Computed values

compound	space group	system	theory	remark	electron band mass [m_0]
BN	P-6m2	+3% biaxial strain in the (0001) plane	vdW-DF	doubtful	1.23